Computed values

r²SCAN+rVV10 gives Hf2SiAs3 (P-4m2) a net magnetic moment μ of 0.0 μB per atom.

r2SCAN meta-GGA predicts that CaAg8Zn4 (I4/mmm) has a net magnetic moment μ of 0.0 μB per atom.

r²SCAN+rVV10 predicts that In2SbTe (P4/mmm) has a net magnetic moment μ of 0.0 μB per atom.

r2SCAN meta-GGA gives Ta3Ga2 (P4/mbm) a net magnetic moment μ of 0.0 μB per atom.

r2SCAN meta-GGA gives Gd2CF2 (P-3m1) a net magnetic moment μ of 0.0 μB per atom.

r²SCAN+rVV10 predicts that BeGeP2 (I-42d) has a net magnetic moment μ of 0.0 μB per atom.

r2SCAN meta-GGA predicts that HfTaN2 (Pbcm) has a net magnetic moment μ of 0.0 μB per atom.

r2SCAN meta-GGA predicts that RbAgBi2O4 (C2/m) has a net magnetic moment μ of 0.0 μB per atom.

HSE06 hybrid DFT predicts that mullite-type YMn2O5 has a net magnetic moment μ of 0.0 μB per atom.

r²SCANh predicts that Zn8Ti7OsN16 (P1) has a net magnetic moment μ of 0.0 μB per atom.

r2SCAN meta-GGA predicts that Rh3Te2 (Cmcm) has a net magnetic moment μ of 0.0 μB per atom.

r²SCAN+rVV10 gives Ba5Nb3O12F (P63/m) a net magnetic moment μ of 0.0 μB per atom.

HSEsol gives Mg3SeS2 (P-3m1) a net magnetic moment μ of 0.0 μB per atom.

r2SCAN meta-GGA predicts that Gd3Ga (Pm-3m) has a net magnetic moment μ of 5.8 μB per atom.

rev-vdW-DF2 gives Si24TeSe47 (P1) a net magnetic moment μ of 0.0 μB per atom.

r2SCAN meta-GGA predicts that RbMn4O8 (C2/m) has a net magnetic moment μ of 0.0 μB per atom.